formula  symmetry  case  functional  remark  result  lab value
ordered Cd0.5Zn0.5PbAs2  I-4  -  SG4  -  E_f 0.1 eV atom⁻¹  -
Al7C4GeO4  C2/m  dopants far apart  rMS-RPBEl  doubtful: it includes the strain energy of another functional's geometry  E_int of the pair (< 0 for attraction) -1.013 eV  -
CaFeO3  Pnma  -  PBEsol+DMFT  -  largest long-lived d-shell local moment in the paramagnetic state 3.682 μ_B; highest instantaneous on-site magnetic moment of the d electrons 3.855 μ_B  -
ordered PbSe0.5Te0.5  Pmmn  Sb dopant on a Te site, site fraction 1/8  LDA  doubtful: it includes the strain energy of another functional's geometry  ΔE_sub 1.0 eV  -
Ag2Cl3Rb  Immm  -  HSEsol  -  calculated band gap 2.8 eV  -
Sr2FeTaO6  P21/c  (010) surface, 11.2 Å film  TASK  not the ground state  maximum spin magnetic moment on a single atom 4.218 μ_B  -
BiInMg  F-43m  (1 1 0) face, film thickness 7.4 Å  HSEsol  doubtful: it includes the strain energy of another functional's geometry  surface energy σ 0.6 J m-2  -
Ba5Se3STe  Cm  -  HSE06  -  volume 37 Å^3/atom  -
PtZnIn  F-43m  (110) surface, 6.5 Å film  r2SCAN  -  density of electronic states g(E) within roughly 0.2 eV on either side of the Fermi level 0.465 states/eV per atom  -
HgSe  Pmmn  (0 0 1) face, film thickness 6.4 Å  PBEsol  -  VBM depth below vacuum 4.8 eV  HgSe (F-43m): ionisation energy = 5.8 eV (photoelectric threshold)
Co8V  I4/mmm  (1 1 0) face, film thickness 10.4 Å  r2SCAN  doubtful  density of electronic states g(E) within roughly 0.2 eV on either side of the Fermi level 0.753 states/eV per atom; spin polarisation near the Fermi level -48.03 %; maximum spin magnetic moment on a single atom 1.889 μ_B  -
PtPd5GeSi2  Amm2  (010) surface, 11.2 Å film  r2SCAN  -  surface energy σ 1.5 J m-2  -